GaF2 (C2/c); r2SCAN + spin-orbit coupling; valence spin splitting: 0.00 meV; valence spin splitting coefficient α: 0.00 eV Å; conduction spin splitting: 0.00 meV; conduction spin splitting coefficient α: 0.00 eV Å
CsKSnF6 (P312); r2SCAN + spin-orbit coupling; valence spin splitting: 0.00 meV; conduction spin splitting: 0.00 meV